the Σ51 (117)[1-10] symmetric tilt grain boundary in fcc Au was studied in r²SCAN, where its shortest Au-Au contact equals 2.76 Å.